First-principles data

ωB97M-V//r2SCAN+rVV10 predicts that the reaction HfCl* + F* + HCl(g) → HfCl2* + HF(g) at a top Hf atom (originally bonded to 6 F; already out on the surface, 6.3 Å from its lattice site) on fluorine-terminated m-HfO2(-111) with a F surface density of 18.3 nm⁻² (rebuilt surface structure, A_cell = 1.31 nm²) (remark: not checked against measurements; the surface has many rebuilt forms, and lower ones may exist; the surface is metastable, as it has a lower form) has a reaction energy of the ligand's uptake of 0.23 eV.
HSE06-D3(BJ)//r2SCAN+rVV10 gives the reaction Co(NMe3)* + NMe3(g) → Co(NMe3)2* at the added Co atom (originally bonded to 4 Cl) on (10-14) surface of CoCl2 with one extra CoCl2 unit (1.49 nm² supercell) (remark: not checked against measurements) a reaction energy of the ligand's uptake of -0.54 eV.
rev-vdW-DF2//r2SCAN+rVV10 predicts that the reaction Sn* + F* + CH3SH(g) → Sn(SCH3)* + HF(g) at a top Sn atom (originally bonded to 6 F) on SnF4(001) (1.65 nm² supercell) (remark: not checked against measurements) has a reaction energy of the ligand's uptake of -0.54 eV.
RPBE//r2SCAN+rVV10 gives the reaction Al(NH2)2* + F* + NH3(g) → Al(NH2)3* + HF(g) at a top Al atom (originally bonded to 3 F and 3 O) on fluorinated α-Al2O3(0001), with 10.2 F per nm² (in a rebuilt form of the surface, 1.37 nm² cell) (remark: not checked against measurements; the surface has many rebuilt forms, and lower ones may exist) a reaction energy of the ligand's uptake of 0.95 eV.
rev-vdW-DF2//r2SCAN+rVV10 gives the reaction Mg(dmae)* + Hdmae(g) → Mg(dmae)2* + H* (on O) (dmae = 2-dimethylaminoethoxide) at a top Mg atom (originally bonded to 5 O) on (100)-oriented MgO with a clean surface (1.41 nm² supercell) (remark: not checked against measurements; a state may be metastable; crowded by its periodic images) a reaction energy of the ligand's uptake of -0.88 eV.
HSE06-D3(BJ)//r2SCAN+rVV10 gives the reaction Fe* + Cl* + HI(g) → FeI* + HCl(g) at a top Fe atom (originally bonded to 5 Cl) on FeCl2(10-14) (1.50 nm² supercell) (remark: not checked against measurements) a reaction energy of the ligand's uptake of -0.16 eV.
RPBE//r2SCAN+rVV10 gives the reaction Ni(NMe2)* + F* + Ga(NMe2)3(g) → Ni(NMe2)2* + GaF(NMe2)2(g) at a top Ni atom (originally bonded to 5 F) on NiF2(110) (1.20 nm² supercell) (remark: not checked against measurements; its electronic state is in doubt) a reaction energy of the ligand's uptake of 0.39 eV.
ωB97M-V//r2SCAN+rVV10 predicts that the reaction La(OH)* + Cl* + H2O(g) → La(OH)2* + HCl(g) at a top La atom (originally bonded to 8 Cl) on LaCl3(10-10) (1.96 nm² supercell) (remark: not checked against measurements) has a reaction energy of the ligand's uptake of 0.29 eV.